Simulation summary

formula & functional & shortest interatomic distance across the interface [Å] & interfacial dipole shift [eV] \\
\hline
Pd(111)/AgI(111)A interface, coincidence cell 3 & r2SCAN+rVV10 & 2.75 & 0.439 \\